Q: What does r²SCAN give for monoclinic Ag2Bi2PdO6 in C2/m, no. 12?
A: The average electron effective mass is 0.75 mₑ.

Q: What does r2SCAN shifted to the HSE06 gap give for tetragonal Na2CuSiS4 in I-4, no. 82?
A: The long-wavelength refractive index is 2.39, the electronic part of the relative permittivity (εel) is 5.70, the real part of the complex refractive index at 589 nm is 2.56, the optical birefringence (λ → ∞) is 0.191, the Δn at 589 nm is 1.111 and the lowest photon energy with direct absorption coefficient α_dir ≥ 1 μm⁻¹ is 1.84 eV.

Q: What does r2SCAN+rVV10 give for triclinic C12H10Cl2CsN2O4 in P-1, no. 2?
A: The hole effective mass along the a axis is 1.6 mₑ.

Task: estimate the r²SCAN result for tetragonal TiMoCu in P4/nmm, no. 129.
Answer: formation enthalpy -0.17 eV atom⁻¹

Q: What does r2SCAN+rVV10 shifted to the HSE06 gap give for rhombohedral In2GaNpCl6 in R3, no. 146?
A: The lowest photon energy with direct absorption coefficient α_dir ≥ 1 μm⁻¹ is 3.29 eV, the computed absorption threshold measured from the band-gap energy is 0.11 eV, the lowest photon energy with direct absorption coefficient α_dir ≥ 10 μm⁻¹ is 4.61 eV, the α_direct at λ = 589 nm is 0.00 per μm and the ideal solar cell efficiency η (thickness L = 0.5 μm, direct absorption) is 1.7 %.

Task: estimate the r²SCAN result for BaBON in P21/c.
Answer: B0 74 GPa

Task: estimate the r2SCAN+rVV10 result for triclinic Tl2AgNp2Se6 in P-1, no. 2.
Answer: computed energy gap 0.00 eV

Q: What does r2SCAN + SOC give for orthorhombic CsTl2HCl4 in Fmm2, no. 42?
A: The r2SCAN band gap with spin-orbit coupling is 2.04 eV.

Task: estimate the r2SCAN+rVV10 result for monoclinic Sr2ZnSbP in P2_1/m, no. 11.
Answer: elastic constant C46 -0.8 GPa

Task: estimate the r²SCAN result for Sr4NiZn3 in Pmm2.
Answer: ⟨q_Bader⟩(Sr) 1.21 e, ⟨q_Bader⟩(Ni) -1.38 e and ⟨q_Bader⟩(Zn) -1.15 e

Task: estimate the r²SCAN result for monoclinic Sc4Zr2Ge3C3 in C2/c, no. 15.
Answer: occupation n_3d per Sc atom 1.7, occupation n_4d per Zr atom 2.8, occupation n_4s per Ge atom 1.5, Ge 4s-band center vs. EF (occupied states) -8.17 eV, occupation n_4p per Ge atom 3.0 and Ge 4p-band center vs. EF (occupied states) -2.26 eV

Task: estimate the r²SCAN result for orthorhombic Ba3Mg4Sn4 in Immm, no. 71.
Answer: interband imaginary permittivity ε″ at 0.5 eV 3.4, interband imaginary permittivity ε″ at 0.75 eV 6.1, interband imaginary permittivity ε″ at 1 eV 7.8, interband imaginary permittivity ε″ at 1.25 eV 13, interband imaginary permittivity ε″ at 1.5 eV 17 and interband imaginary permittivity ε″ at 2 eV 26